Calculated properties

Within optB88-vdW//rev-vdW-DF2, the surface reaction CHNH₂* → CNH₂* + H* on the Si-terminated MnP-type RhSi(011) surface (axes b < a < c) (remark: the same calculation in rev-vdW-DF2 missed its lab check) is found to have an energy barrier for the surface reaction from the adsorbed initial state of 1.49 eV.